Formula  Case  Theory  Remark  Result
a 6-layer stack of MoS2 in AbA CaC BcB CaC AbA BcB stacking  sites lettered from the bottom, anions in capitals  HSE06-D3(BJ) on r2SCAN+rVV10 geometries  not checked against measurements  dipole potential step (upper vacuum relative to lower vacuum) -51.5 mV; out-of-plane 2D polarization (positive upward) -0.456 pC/m
MoSSe/BP bilayer (MoSSe as S-Mo-Se from the bottom, BP uppermost) in AbA Ca stacking  sites labeled bottom to top, uppercase for anions and lowercase for cations, strained to the same lattice parameter  rev-vdW-DF2  not checked against measurements  dipole potential step (upper vacuum relative to lower vacuum) 911.8 mV; layer-breathing phonon frequency with the layers treated as rigid 51.2 cm-1
bilayer of GaSe-type Ga2SeTe (Te-Ga-Ga-Se from the bottom) on ZrSe2 in AbC AccA stacking  sites labeled bottom to top, uppercase for anions and lowercase for cations, strained to the same lattice parameter  HSE06-D3(BJ) on r2SCAN+rVV10 geometries  not checked against measurements  dipole potential step (upper vacuum relative to lower vacuum) -239.3 mV
an antiparallel bilayer of CdI2-type ZnCl2 on PtS2 midway between AbC AcB and AbC BaC stacking  sites lettered from the bottom, anions in capitals, strained to a common lattice  HSE06-D3(BJ) on r2SCAN+rVV10 geometries  not checked against measurements  dipole potential step (upper vacuum relative to lower vacuum) 106.3 mV